Computed values

* Cu$_{3}$N$_{6}$TiZr$_{2}$ [C2/m]: MACE-MPA-0 (machine-learned potential) lowest optical phonon at the zone centre (negative if imaginary) -60.88 cm⁻¹
* HfSc$_{2}$Te$_{4}$ [Cmmm]: PBEsol lowest optical phonon at the zone centre (negative if imaginary) 29.61 cm⁻¹
* Al$_{4}$NbW$_{3}$ [Pm]: r²SCAN lowest optical phonon at the zone centre (negative if imaginary) 82.33 cm⁻¹
* Ag$_{3}$As$_{2}$Cs$_{3}$ [R-3m]: PBEsol lowest optical phonon at the zone centre (negative if imaginary) 38.85 cm⁻¹, mean electronic relative permittivity 7.511, long-wavelength refractive index (mean over directions) 2.741
* BiCaISr [R3m]: PBEsol lowest optical phonon at the zone centre (negative if imaginary) 47.92 cm⁻¹
* In$_{2}$N$_{4}$ScY [P4mm]: LC-ωPBE lowest optical phonon at the zone centre (negative if imaginary) 112.7 cm⁻¹
* Ca$_{2}$MgO$_{3}$ [Immm]: PBEsol (remark: doubtful: two programs disagree under PBEsol) lowest optical phonon at the zone centre (negative if imaginary) 66.93 cm⁻¹
* RuTi$_{5}$ [Cmmm], +1% uniaxial deformation along [100]: CHGNet 0.3.0 (machine-learned potential) (remark: doubtful: it relaxed to a cell whose proportions differ from the given one's by over 8%) lowest optical phonon at the zone centre (negative if imaginary) -62.18 cm⁻¹
* AlB$_{2}$N$_{3}$ [Imm2], -1.5% uniaxial deformation along [010]: r²SCAN lowest optical phonon at the zone centre (negative if imaginary) 364.3 cm⁻¹, mean lattice thermal conductivity at 300 K 150.5 W/(m K), mean lattice thermal conductivity at 300 K with a single isotope of each element 160.2 W/(m K)
* Cu$_{2}$MgTa [P4/mmm], at the lattice parameters of MgTaRu$_{2}$: r²SCAN lowest optical phonon at the zone centre (negative if imaginary) 135.5 cm⁻¹
* Ge$_{3}$Ni$_{4}$Sn$_{5}$ [P-43m], +1.6% uniaxial deformation along [001]: r²SCAN lowest optical phonon at the zone centre (negative if imaginary) 57.34 cm⁻¹
* AuNiRh$_{4}$ [P4/mmm]: MACE-MPA-0 (machine-learned potential) lowest optical phonon at the zone centre (negative if imaginary) 67.68 cm⁻¹